Simulation summary

Formula & Symmetry & Case & Functional & Remark & Result \\
\hline
Sc2Zr3Co2 & C2/m & at 6 GPa & HSE06 & - & volume per atom 18.5 Å³/atom \\
Ga3As2Sb & Immm, No. 71 & using the In3As2Sb cell parameters & HSE06 & - & electronic density of states near the Fermi level (within about 0.2 eV) 0.530 states/eV per atom \\
ZrTi3Ni4In2Sb2 & C2, No. 5 & - & PBEsol & - & volume per atom 17.3 Å³/atom \\
NaTi2O4 & Imm2 & - & AM05 & doubtful: it includes the strain energy of another functional's geometry & total-energy difference E − E_Pnma 69.02 meV atom⁻¹ \\
YCo2Sb2 & I4/mmm, No. 139 & - & r2SCAN & - & volume per atom 19.3 Å³/atom \\
Si6H14O5 & C2, No. 5 & at 3 GPa & r2SCAN+D3(BJ) & doubtful & hole eff. mass (directional harmonic avg.) 1.944 m_0 \\
Ge3Bi2Se2Te4 & R3m, No. 160 & - & r2SCAN+rVV10 & - & mass per unit volume 6.863 g/cm^3; average nearest-neighbor distance 2.872 angstrom; cell length a 4.155 angstrom; c 63.33 angstrom; mean Bi-site bond distance (CN = 6) 3.134 angstrom \\
HfPtS4 & P1, No. 1 & at 6 GPa & r2SCAN+D3(BJ) & - & hole eff. mass (directional harmonic avg.) 0.615 m_0 \\